Simulation summary

vertical CF/MoS2 heterostructure of monolayers | r²SCAN+rVV10 with HSE06 band edges | electron barrier from the lower sheet into the upper 0.107 eV
vertical MgAl2S4/SnSb2Te4 heterostructure of monolayers | r²SCAN+rVV10 | binding energy 12.9 meV/Å² | spacing 3.61 Å | interface dipole -0.0929 eV
film of cubic SrTl(110) on wurtzite-derived Zn2PN3(100), coincidence cell 2 | r²SCAN+rVV10 (remark: this method failed a lab check: work of separation) | work of separation 1.34 J/m²
film of tetragonal Zr3GeO8(101) on cubic SiGe(110) | r²SCAN+rVV10 with HSE06 band edges | valence offset (film less substrate) -4.13 eV | conduction offset (film less substrate) 0.574 eV
vertical Mo0.25W0.75Se2/MoSe2 heterostructure of monolayers | HSE06 with r²SCAN's spin-orbit shift | calculated lower sheet's gap 1.79 eV | calculated upper sheet's gap 1.74 eV
film of cubic ZrC(100) on hexagonal NbSi2(0001), coincidence cell 2 | r²SCAN+rVV10 | work of separation 2.49 J/m² | shortest distance across 1.93 Å | contact potential 0.0130 eV
interface of Cd0.75Mg0.25Se with In0.125Al0.75Ga0.125As0.0625P0.0625Sb0.875, (110) orientation, at the in-plane lattice constant of GaSb | HSE06 with spin–orbit coupling | hole barrier from the first layer into the second -1.46 eV | calculated first layer's gap 1.81 eV | calculated second layer's gap 1.37 eV
film of bcc Na(110) on hexagonal Zn(0001) | r²SCAN+rVV10 | work of separation 0.914 J/m² | shortest distance across 2.95 Å | contact potential -1.34 eV
L21 GaFeCo2 | r2SCAN meta-GGA | density 8.86 g/cm³ | energy above competing phases -14 meV/atom | cohesive energy 4.49 eV/atom | states at Fermi level 0.34 per eV per atom
luzonite Ga3AlAs4 (space group P-43m) | r2SCAN meta-GGA | bulk modulus 73 GPa
film of PbFCl-type CaHBr(001) on cubic K2Pt(110), coincidence cell 2 | r²SCAN+rVV10 with HSE06 band edges | valence offset (film less substrate) -3.59 eV | conduction offset (film less substrate) -0.260 eV
film of hexagonal Hf(0001) on cubic GaP(110) | r²SCAN+rVV10 with HSE06 band edges (remark: this method failed a lab check: a barrier's change between two metals on one substrate) | electron barrier 1.08 eV | hole barrier 1.13 eV
P-3m1 Li2CeP2(0001) on R-3m NaYS2(0001) | r²SCAN+rVV10 | work of separation 0.800 J/m² | shortest distance across 2.47 Å | interface dipole 1.25 eV
Ni(111) on SrO(110) (rock salt structure) | r²SCAN+rVV10 with HSE06 band edges | electron barrier 1.98 eV
film of fcc Pb(100) on tetragonal Si3Ge(112) [diamond structure (110)], coincidence cell 2 | r²SCAN+rVV10 (remark: this method failed a lab check: work of separation) | work of separation 1.40 J/m²
R-3m CdCN2(01-12) on Fm-3m SrO(100) | r²SCAN+rVV10 with HSE06 band edges | valence offset (film less substrate) 0.125 eV | conduction offset (film less substrate) -1.05 eV
Ni2Ge on top of Si(100) | r2SCAN meta-GGA | interface energy 0.499 J/m²
vertical LaOCl/WSe2 heterostructure of monolayers | HSE06 with r²SCAN's spin-orbit shift | calculated lower sheet's gap 1.72 eV | calculated upper sheet's gap 5.90 eV
Pmc21 AlGaN2(100) [wurtzite (11-20)] on P42/nmc HfO2(100) | r²SCAN+rVV10 | work of separation 1.96 J/m² | shortest distance across 1.80 Å | interface dipole 1.13 eV
NiUAs2(100) surface (space group #129) | r2SCAN meta-GGA | surface energy 1.24 J/m2
film of cubic LaSe(100) on cubic Mg2Sn(111) | r²SCAN+rVV10 | shortest distance across 2.68 Å | interface dipole -0.614 eV
CuZrSi2 (space group #129) | r2SCAN meta-GGA | net magnetic moment 0.00 μB/atom
interface of Ge with AlAs0.9375P0.0625, (110) orientation, at the in-plane lattice constant of Ge | HSE06 with spin–orbit coupling (remark: this method failed a lab check: barrier for electrons) | electron barrier from the first layer into the second -0.0248 eV
film of AuCu3-type TmIn3(110) on perovskite YScO3(100) | r²SCAN+rVV10 (remark: this method failed a lab check: work of separation) | work of separation 1.43 J/m²
NbTiC2 (space group #166) | r2SCAN meta-GGA | formation energy -0.84 eV/atom
interface between Mo(110) and HfO2(101) (tetragonal zirconia type) | r²SCAN+rVV10 | spacing 1.34 Å
P42/mnm MgF2(110) on F-43m CdSe(110) | r²SCAN+rVV10 | work of separation 0.291 J/m² | shortest distance across 2.43 Å | interface dipole -0.0413 eV
vertical Mo0.25W0.75S2/In2Se3-oct heterostructure of monolayers | r²SCAN+rVV10 | binding energy 15.7 meV/Å² | spacing 3.41 Å | interface dipole -0.131 eV
film of hexagonal Hf(0001) on cubic CoSi2(111) | r²SCAN+rVV10 | work of separation 4.06 J/m² | shortest distance across 2.54 Å | contact potential -0.697 eV
P-3m1 Mg3Sb2(01-11) on I-42d CuInSe2(110), fit 2 | r²SCAN+rVV10 with HSE06 band edges | valence offset (film less substrate) 0.232 eV | conduction offset (film less substrate) 0.00793 eV
R-3m GaGeTe(0001) on F-43m GaAs(111)A, fit 2 | r²SCAN+rVV10 with HSE06 band edges | valence offset (film less substrate) -0.516 eV | conduction offset (film less substrate) -1.02 eV
Fm-3m Au(111) on R-3m Ba3As2O8(0001) | r²SCAN+rVV10 with HSE06 band edges (remark: this method failed a lab check: a barrier's change between two metals on one substrate) | electron barrier 4.21 eV | hole barrier 2.06 eV